Calculated properties

crystal & space group & case & theory & remark & result & experimental value \\
\hline
Al1 As5 Ga2 In2 & Cm & +1.5% strain applied along the [001] axis & r2SCAN & - & strain-induced change in total energy 1.236 meV/atom; uniaxial tensile stress (negative in compression) 1.075 GPa & - \\
Hf1 O4 Sn1 & I4$_{1}$/amd & - & r2SCAN+SOC & - & theoretical band gap E$_{g}$ 3.13 eV & - \\
C1 Si9 & I$\bar{4}$ & - & PBE & - & aggregate shear-wave velocity V$_{S}$ 5.468 km/s; Debye temperature from elastic constants 688.1 K & - \\
Cu & Fm$\bar{3}$m & - & LDA & - & bulk modulus K 191 GPa & bulk modulus 137 GPa (fcc) \\
Mg1 Sc2 Tl1 & Fm$\bar{3}$m & - & PBEsol & - & lowest zone-center optical phonon frequency (negative if imaginary) 128.8 cm^-1 & - \\
Cu2GaAlO4 & P-3m1 & - & HSE06 & - & theoretical lowest direct band-gap energy E$_{dir}$ 3.925 eV & - \\
S3 Se2 Zn5 & R3m & +2% strain along the [1$\bar{1}$00] axis, no transverse cell relaxation & PET-MAD-S 1.6 (machine-learned potential) & - & strain-induced change in total energy 2.868 meV/atom; uniaxial tensile stress (negative in compression) 2.205 GPa & - \\
Mo1 S3 Se1 Ta1 & P3m1 & - & LDA & - & mean density of states in a window of roughly ±0.2 eV centred on E$_{F}$ 0.418 states/eV per atom & - \\
zinc-blende InAs & F-43m & -2% biaxial strain in the (001) plane & PBEsol & - & strain-induced change in total energy 5.311 meV/atom; mean in-plane stress σ$_{∥}$ (positive = tensile) -1.558 GPa & - \\
Ge3 N8 Si3 & C2 & - & PBEsol & - & average electron effective mass 0.37 m₀ & - \\
Nb2TaN3 & C2/m & - & PBEsol & - & ⟨d⟩ from the Ta site to its 6 NNs 2.181 angstrom & - \\
Cd4 Pb1 S5 & C2/m & - & PBEsol & - & formation energy -0.56 eV per atom & - \\
Hf3 N6 Nb2 W1 & Cmmm & - & PET-OMat-S (machine-learned potential) & - & formation energy -1.19 eV per atom & - \\
Ba1 Se6 Sr1 Ti2 & P4/mmm & at a pressure of 4 GPa & LDA & doubtful & mean density of states in a window of roughly ±0.2 eV centred on E$_{F}$ 0.333 states/eV per atom & - \\
Sr2MgReO6 & Fm-3m & at 20 GPa & WC & - & mean density of states in a window of roughly ±0.2 eV centred on E$_{F}$ 0.396 states/eV per atom & - \\
Cd2 S1 Se1 & P3m1 & -0.75% strain applied along the [0001] axis & LDA & - & theoretical lowest direct band-gap energy E$_{dir}$ 0.428 eV & - \\
Mg1 Ta1 & Pm$\bar{3}$m & - & PBE & - & mean density of states in a window of roughly ±0.2 eV centred on E$_{F}$ 0.996 states/eV per atom & - \\
Cu1 Ni1 & C2/m & +1.2% strain applied along the [010] axis & LDA & - & mean Fermi velocity ⟨v$_{F}$⟩ 2.369 10⁵ m/s; strain-induced change in total energy 0.898 meV/atom; uniaxial tensile stress (negative in compression) 2.434 GPa & - \\
As1 Ga2 Sb1 & P$\bar{4}$m2 & - & HSE06@PBE & - & theoretical lowest direct band-gap energy E$_{dir}$ 0.901 eV & GaAs0.5Sb0.5 (alloy, F-43m): band gap 0.81 eV \\
C1 N1 Nb2 & P3m1 & biaxial ε$_{∥}$ = +1.5%, (0001) plane & PBEsol & doubtful & mean Fermi velocity ⟨v$_{F}$⟩ 3.750 10⁵ m/s; strain-induced change in total energy -0.043 meV/atom & - \\
Bi3 Cl3 Sr2 Zr2 & Amm2 & - & PBE & - & mean density of states in a window of roughly ±0.2 eV centred on E$_{F}$ 0.295 states/eV per atom & - \\
Gd1 In1 & Pm$\bar{3}$m & - & PBEsol+SOC & doubtful & mean density of states in a window of roughly ±0.2 eV centred on E$_{F}$ 1.198 states/eV per atom & - \\
Fe2Co3Ni3 & Pmc21 & - & MACE-MPA-0 (machine-learned potential) & - & G$_{Hill}$ 87.99 GPa; E$_{VRH}$ 227.4 GPa; Poisson's ratio (Voigt–Reuss–Hill average) 0.292; aggregate compressional wave velocity V$_{P}$ 5.911 km/s; aggregate shear-wave velocity V$_{S}$ 3.201 km/s; Debye temperature from elastic constants 474.9 K & - \\
NbVSe4 & Cmmm & - & MACE-MPA-0 (machine-learned potential) & not the ground state & lowest zone-center optical phonon frequency (negative if imaginary) 22.21 cm^-1 & - \\